1. Ba6In2O (P2_1/c, monoclinic): r2SCAN theoretical density 4.91 g/cm3, decomposition energy (negative if stable) 25 meV atom⁻¹, cohesive energy (E_coh) 3.12 eV/atom, density of states at the Fermi level 0.79 per eV per atom
2. beta-NaFeO2-type LiGaSe2: HSE06 formation energy from the elements -1.04 eV/atom
3. HoCrTeO6 (P-31c, trigonal): r2SCAN+U (remark: 4f levels left out) computed Eg^dir 3.36 eV, computed Eg (with SOC) 3.19 eV
4. Ba2In2O5 (Ima2), gap: G0W0, wavelength: 589, thickness: 500: r2SCAN computed Kane parameter Ep for the transition across the lowest direct bandgap 0.00 eV
5. PrIr3Al2 (P6/mmm): r2SCAN (remark: 4f moments left out) net spin moment 0.00 μB/atom
6. YZr4O9 (P1, triclinic): r2SCAN (remark: the magnetic order is undecided) net spin moment 0.07 μB/atom
7. Hf4C2N (C2/m, monoclinic), (001) surface: r2SCAN work function Φ 4.34 eV
8. chalcopyrite CuGaTe2: r2SCAN+rVV10 lattice thermal conductivity along the most conductive direction at room temperature (BTE, r2SCAN) 13.17 W/m·K
9. Nb2PdAl3 (P6_3/mmc, hexagonal), (11-22) surface: r2SCAN surface energy per unit area 2.32 J m⁻²
10. 3R-NbS2, wavelength: 633, thickness: 10: r2SCAN difference in %R between polarizations (λ = 633 nm) 9 points
11. LaV3O9 (P2_1/m, monoclinic): HSE06+D3 computed Eg^dir 4.35 eV, theoretical density 4.34 g/cm3, decomposition energy (negative if stable) 13 meV atom⁻¹
12. C2Cl4F2 (C2/m, monoclinic): r2SCAN+D4 bulk modulus B0 8 GPa
13. YRhGa3Ge (I4mm, tetragonal): r2SCAN formation energy from the elements -0.66 eV/atom
14. Ca6SnO8 (Fm-3m, cubic): r2SCANh net spin moment 0.00 μB/atom
15. PrNHCl (Pnma, orthorhombic): rev-vdW-DF2 (remark: 4f levels left out) computed band-gap energy 2.84 eV
16. LiGd2RuO6 (P2_1/c, monoclinic): HSE06 computed band-gap energy 2.57 eV
17. G-phase Mg6Ni16Ge7: r2SCAN net spin moment 0.00 μB/atom
18. half-Heusler ScPtBi: Boltzmann equation in r2SCAN Wigner coherence term as a fraction of the total lattice thermal conductivity at room temperature (r2SCAN, Boltzmann transport) 0.32 %, average relative linewidth ⟨Γ/ω⟩ at room temperature from the r2SCAN phonon Boltzmann equation 0.54 %
19. CrB-type NbB: r2SCAN e-ph-limited resistivity at room temperature, minimised over current direction 8.37 micro-ohm cm
20. Ni2Si (P-62m): r2SCAN formation energy from the elements -0.53 eV/atom [measured: Ni2Si (Pnma): formation enthalpy -33.5 kcal/mol (298 K)]
21. CaRhIn (Pnma, orthorhombic), (210) surface: r2SCAN work function Φ 3.60 eV
22. Tm2Al3 (Fdd2, orthorhombic): r2SCAN e-ph-limited resistivity at room temperature, minimised over current direction 43.51 micro-ohm cm
23. wurtzite ZnSe (P6_3mc, hexagonal): Boltzmann equation in the hybrid HSE06 wave-like tunneling fraction of κL at room temperature from the Boltzmann transport equation with HSE06 0.32 %, κL,max/κL,min at room temperature (HSE06, BTE) 1.06, smallest eigenvalue of κ_lat (HSE06, phonon BTE, T = 300 K) 16.21 W/m·K, mean relative phonon linewidth at room temperature (BTE, HSE06) 0.87 %, directionally averaged HSE06 κL at room temperature 16.51 W/m·K [measured: ZnSe (sphalerite, F-43m): thermal conductivity 19 W/(m K)]
24. YNi2Ga5 (Immm, orthorhombic), (121) surface, nonmagnetic calculation: r2SCAN work function Φ 4.26 eV
25. GaAl4Sb5 (R3m, rhombohedral): r2SCAN+rVV10 net spin moment 0.00 μB/atom
26. BaPd2Sn (Pmmn, orthorhombic): r2SCAN middle principal plasma frequency normalised by the highest 0.86, solar absorptance of a flat surface 43 %, daylight transmittance at a film thickness of 200 nm 0.00 %, Q_LSP (−ε′/ε″) at 555 nm 0.34, reflectance at 555 nm 54 %, difference in %R between polarizations (λ = 555 nm) 13 points
27. alpha-MnMoO4-type CrVO4: Boltzmann equation in r2SCAN+U κC/(κP + κC) at room temperature (r2SCAN+U phonon BTE) 5.77 %, mode-averaged phonon linewidth normalized by frequency at room temperature in r2SCAN with a Hubbard U correction 1.3 %
28. Sn5Se7 (C2/m, monoclinic): HSE06 theoretical density 5.73 g/cm3, decomposition energy (negative if stable) 41 meV atom⁻¹
29. BaIn2Bi (Cmcm, orthorhombic): r2SCAN+rVV10 formation energy from the elements -0.57 eV/atom
30. Heusler Ni2ZrIn (Fm-3m): r2SCAN theoretical density 8.72 g/cm3, decomposition energy (negative if stable) 1 meV atom⁻¹, cohesive energy (E_coh) 4.79 eV/atom, density of states at the Fermi level 0.80 per eV per atom
31. TbMn4Si2 (P4_2/mnm, tetragonal): r2SCAN (remark: 4f moments left out) highest magnetic moment on any atom 3.44 μ_B, saturation magnetisation μ_0M_s 0.00 T, magnitude of the spin polarization at the Fermi level 0.00 %, energy of the lowest non-ferromagnetic order relative to the ferromagnetic state -218 meV per magnetic atom
32. Ga4GeBi2Te (I-42m, tetragonal): r2SCAN+rVV10 formation energy from the elements -0.09 eV/atom